DFT results

| Compound | Space group | System | Theory | Remark | Result |
|---|---|---|---|---|---|
| Ti<sub>6</sub>Ir<sub>7</sub>Al<sub>16</sub> | Fm-3m | Au atom occupying an Ir lattice site (Au<sub>Ir</sub>) (site 1 of 2), 1 in 7 | vdW-DF-cx | - | density of states N(E) averaged over approximately E<sub>F</sub> ± 0.4 eV 0.420 states/eV per atom |
| Ta5CN4 | P-6m2 | F substituting for N (site 2 of 2), 1 in 16 | r2SCAN+SOC | - | density of states N(E) averaged over approximately E<sub>F</sub> ± 0.4 eV 0.210 states/eV per atom |
| RuCu2Al3 | P4/mmm | neutral Al vacancy (8-fold site), 24-atom cell, from the pure elements | HSE06 | doubtful: it includes the strain energy of another functional's geometry | defect formation energy 1.41 eV |
| Y<sub>2</sub>Sc<sub>3</sub>InN<sub>6</sub> | P2/m | C atom occupying a N lattice site (C<sub>N</sub>) (next to 4 Sc and 2 Y), 1 in 12 | r2SCAN | - | calculated largest gap near E<sub>F</sub> 0.577 eV; calculated ε(lowest unoccupied) − ε(highest occupied) 0.000 eV |
| (1 0 0) Cd<sub>2</sub>HgS<sub>2</sub>Se surface | Cmc2<sub>1</sub> | 18.9 Å film | PBEsol | - | calculated min. direct gap 0.845 eV |
| (1 1 1) Y<sub>6</sub>In<sub>2</sub>N surface | Fm-3m | 22.1 Å film | r2SCAN | - | E<sub>surf</sub> 1.06 J/m2 |
| LuCu<sub>6</sub>O<sub>8</sub> | Fm-3m | Ag atom occupying a Cu lattice site (Ag<sub>Cu</sub>), 16.7% Ag | LDA+U | - | density of states N(E) averaged over approximately E<sub>F</sub> ± 0.4 eV 0.425 states/eV per atom |
| In2GaP3 | Pmn21 | neutral P interstitial, 24-atom cell | HSE06 | - | calculated largest gap near E<sub>F</sub> 0.481 eV; calculated ε(lowest unoccupied) − ε(highest occupied) 0.000 eV |
| Ca3La3Sn4 | Amm2 | Y substituting for La (site 1 of 2), 1 in 9 | PBEsol | - | substitutional energy 0.18 eV |
| (10-11) BaCu<sub>4</sub>P<sub>2</sub> surface | R-3m | 6.9 Å film | HSE06 | doubtful: the cells may differ in a second way, such as a distortion that only some of them made, so their differences needn't come from the stated change | work function 1.47 eV |
| CoCu7 | P21/m | (010) surface, 3.7 Å film | MACE-MPA-0 (machine-learned potential) | - | E<sub>surf</sub> 1.60 J/m2 |
| Ca3Pt2Ge3 | P21/m | neutral Ge vacancy (9-fold site), 32-atom cell, from the pure elements | PET-OMAD-S (machine-learned potential) | - | defect formation energy 1.89 eV |
| (1 0 0) Rh<sub>3</sub>In surface | Pmmn | 4.5 Å film | r2SCAN | - | density of states N(E) averaged over approximately E<sub>F</sub> ± 0.2 eV 0.929 states/eV per atom |
| (11-20) CsScMnBr<sub>6</sub> surface | P312 | 10.2 Å film | r2SCAN | - | magnetic moment per atom 0.56 Bohr magnetons per atom |
| ZrTiCu | - | slab model of the (110) surface, about 9 Å thick, with Au for the outermost Cu | v2-sregTM | - | density of states N(E) averaged over approximately E<sub>F</sub> ± 0.2 eV 0.949 states/eV per atom; spin polarisation near the Fermi level 6.15 %; maximum site-projected spin moment 0.752 Bohr magnetons |
| NbW | - | (111) film, about 7 Å thick, with V for the outermost Nb | HSE06 | doubtful | work function 4.14 eV |
| Ga<sub>4</sub>Se<sub>3</sub>S | P-6m2 | neutral Ga-on-Se antisite (Ga<sub>Se</sub>) (site 3 of 3), 48-atom cell, from the pure elements | SCAN+rVV10 | doubtful: it includes the strain energy of another functional's geometry | defect formation energy 3.24 eV |
| In<sub>7</sub>NP<sub>6</sub> | Imm2 | neutral In-site vacancy (V<sub>In</sub>) (site 3 of 4), 28-atom cell | PBEsol | - | calculated ε(lowest unoccupied) − ε(highest occupied) 0.000 eV |
| Ta<sub>5</sub>MoN<sub>6</sub> | P31m | As atom occupying a N lattice site (As<sub>N</sub>) (next to 5 Ta), 1 in 18 | PET-OMat-S (machine-learned potential) | - | substitutional energy 5.91 eV |
| AgAlGeS4 | I-4 | - | LDA | - | calculated largest gap near E<sub>F</sub> 1.974 eV; calculated ε(lowest unoccupied) − ε(highest occupied) 1.974 eV |
| Pd3AuBi2Sb6 | R-3 | - | LDA | - | density of states N(E) averaged over approximately E<sub>F</sub> ± 0.4 eV 0.408 states/eV per atom |
| AuZnGe | F-43m | - | LDA | - | density of states N(E) averaged over approximately E<sub>F</sub> ± 0.2 eV 0.292 states/eV per atom; mean magnitude of the group velocity on the Fermi surface 10.42 10⁵ m/s |
| Cr<sub>2</sub>C | Fddd | - | PET-OMat-S (machine-learned potential) | - | mean atomic volume 8.9 A^3/atom |
| Mo<sub>2</sub>VSe<sub>6</sub> | Cm | atomically thin sheet, 1 layer | HSE06 | doubtful: it includes the strain energy of another functional's geometry | E<sub>f</sub> -0.74 eV/atom |
| La<sub>4</sub>RhIn | C2/c | Hg atom occupying an In lattice site (Hg<sub>In</sub>), 1 in 4 | SevenNet-l3i5 (machine-learned potential) | - | substitutional energy 0.17 eV |
| V<sub>2</sub>Se | P4/nmm | atomically thin sheet, 3 layers | r2SCAN+D3(BJ) | - | work function 4.07 eV |
| (0 0 1) WP<sub>4</sub> surface | C2/c | 8.1 Å film | r2SCAN | - | density of states N(E) averaged over approximately E<sub>F</sub> ± 0.2 eV 0.402 states/eV per atom |
| MnHfF<sub>6</sub> | Fm-3m | neutral native Hf interstitial (Hf<sub>i</sub>), 32-atom cell | HSE06 | doubtful | calculated largest gap near E<sub>F</sub> 2.214 eV |
| KIO3 | R3 | N substituting for O (site 2 of 4), 1 in 24 | PBEsol+SOC | - | total spin magnetic moment of the cell 1 Bohr magnetons; maximum site-projected spin moment 0.530 Bohr magnetons; maximum on-site orbital magnetic moment (absolute value) 0.004 Bohr magnetons |
| VSb3Se8 | R-3m | sheet, 2 layers | rVV10 | - | maximum site-projected spin moment 1.094 Bohr magnetons |
| (0 0 1) MnIr<sub>4</sub> surface | I4/m | 7.6 Å film | r2SCAN | not the ground state | calculated band gap 0.00 eV |
| Fe4PtNi3 | Pmma | neutral Ni vacancy (site 2 of 3), 32-atom cell, from the pure elements | SevenNet-l3i5 (machine-learned potential) | doubtful: it relaxed to a cell whose proportions differ from the given one's by over 8% | defect formation energy 1.79 eV |